Simulation summary

GGA-PBEsol gives Mn substituting for Fe in Fe2B (I4/mcm) (25% Mn) (remark: doubtful) a total magnetic moment per cell of 5.396 μB.
SevenNet-l3i5 (machine-learned potential) predicts that PbMg₂O₄ (Fd3̄m) has a volume of 12.5 Å^3/atom.
PBEsol+D3(BJ) gives N substituting for O (next to 2 Ga) in InGaO3 (R32) (1 in 24) a calculated widest band gap in the vicinity of the Fermi level of 0.527 eV and a calculated gap between the highest occupied and lowest unoccupied levels of 0.522 eV. When undoped InGaO3 (β-Ga2O3 type, C2/m) is measured, the band gap is 3.3 eV (approximate).
DFT-LDA gives hexagonal BaTiO3 (P63/mmc) (remark: doubtful: it includes the strain energy of another functional's geometry) a formation enthalpy of -3.50 eV/atom. Measurements on BaTiO3 (P4mm) find a formation enthalpy of -1653 kJ/mol (298 K).